PBE run on monoclinic NaLiVO₂ (Cm), +0.75% [010] uniaxial strain finished: volume per atom = 12.6 A^3/atom
PET-OMAD-S (machine-learned potential) run on tetragonal SnGeSi₁₄ (P4̄2m), +4.5% [001] uniaxial strain finished: volume per atom = 21.3 A^3/atom